{"formula": "ZrSi2", "sg": "Cmcm", "case": "Pt solute, element-rich limits at μi = μi(pure element) or where a vacancy formation energy reaches zero, other compounds neglected", "xc": "r²SCAN", "remark": "this method missed its lab check; this route is in doubt", "activation energy for Zr-vacancy-mediated diffusion at equilibrium under Zr-rich conditions, referenced to the most stable site [eV]": 10.45, "equilibrium activation energy for diffusion by the Zr vacancy mechanism, relative to its most stable site (Si-rich limit) [eV]": 6.49}